Simulation summary

| Compound | System | Method | Remark | Result |
|---|---|---|---|---|
| isolated Sr atom on free-standing monolayer h-BN with a four-atom hole (one N and its 3 neighbours) passivated by one H on each of its 6 rim atoms | - | rev-vdW-DF2 on r2SCAN+rVV10 geometries | not checked against measurements | barrier to pass through the sheet from where it lands 1.55 eV |
| amorphous In-Ga-Zn-O (In:Ga:Zn = 2:1:3) | Zn atom (bonded to 4 O; 3.45 Å from the defect) at an O vacancy holding two H (charge +2; as one H on metal and a hydroxyl; the missing O was bonded to 1 Ga and 3 Zn; nearest metals Zn at 1.9 Å, Zn at 2.0 Å, Zn at 2.3 Å, Ga at 3.1 Å and Zn at 3.4 Å) | HSE06 on r2SCAN geometries | such values missed their lab check; a learned potential made the glass | quadrupole coupling C_Q of ⁶⁷Zn 18.7 MHz |